Computed values

monoclinic AgCo₄La₈ (#12) by r²SCAN -> Fermi-level density of states 0.79 per eV per atom
orthorhombic InZnSr (#62) by r²SCAN -> Fermi-level density of states 0.56 per eV per atom
rhombohedral Zr₂Mg₃ (#166) by r²SCAN -> Fermi-level density of states 0.55 per eV per atom
hexagonal Ag₆LaCa₂ (#191) by r²SCAN -> Fermi-level density of states 0.51 per eV per atom
trigonal Al₂GdSi₂ (#164) by r²SCAN -> Fermi-level density of states 0.34 per eV per atom
monoclinic Sn₃In₄ (#11) by r²SCAN -> Fermi-level density of states 0.50 per eV per atom
triclinic Sn₃In₂Mg₄ (#2) by r²SCAN -> Fermi-level density of states 0.38 per eV per atom
tetragonal CoMg₂La₆N (#87) by r²SCAN -> Fermi-level density of states 1.08 per eV per atom
monoclinic In₂Pt₃Pd₂ (#12) by r²SCAN -> Fermi-level density of states 0.50 per eV per atom
orthorhombic Ni₄Zr₂ScSi₄ (#71) by r²SCAN -> Fermi-level density of states 0.57 per eV per atom
monoclinic AgPd₃Ca₆ (#11) by r²SCAN -> Fermi-level density of states 0.53 per eV per atom
MgMnRh4Al2 (P4/mmm) by r²SCAN -> Fermi-level density of states 0.40 per eV per atom
hexagonal HfTe₂ (#186) by r2SCAN+rVV10 -> Fermi-level density of states 0.14 per eV per atom
trigonal Bi₂ZnMgBa (#156) by r2SCAN+rVV10 -> Fermi-level density of states 0.005 per eV per atom
rhombohedral ZrPu₃K₄S₈ (#166) by r2SCAN+rVV10 -> Fermi-level density of states 0.53 per eV per atom
HfCu4Zn5 (P4/mmm) by r²SCAN -> Fermi-level density of states 0.35 per eV per atom
La6Ru2Ga (C2/m) by r²SCAN -> Fermi-level density of states 0.95 per eV per atom
orthorhombic BiIn₂ (#71) by r2SCAN+rVV10 -> Fermi-level density of states 0.50 per eV per atom
monoclinic CuBa₈N₂ (#12) by r2SCAN+rVV10 -> Fermi-level density of states 0.61 per eV per atom
La2Cr2Ge2N (C2/m) by r²SCAN -> Fermi-level density of states 0.26 per eV per atom
Y3Co8Ni (R-3m) by r²SCAN -> Fermi-level density of states 0.83 per eV per atom
Ca2Ni2Ag (Immm) by r²SCAN -> Fermi-level density of states 0.40 per eV per atom
Pd2Pt3Ga (C2/m) by r²SCAN -> Fermi-level density of states 0.98 per eV per atom
trigonal Al₂Au₂MgBa (#164) by r²SCAN -> Fermi-level density of states 0.35 per eV per atom